Computed values

Q: What does r²SCAN+rVV10//rev-vdW-DF2 give for the CH2CHC(O)CHCC/Rh(211) adsorption system (remark: the same calculation in rev-vdW-DF2 missed its lab check; the slab's lower magnetic state isn't used)?
A: The reaction energy to form it from the gases CH4, H2O and H2 is 6.21 eV.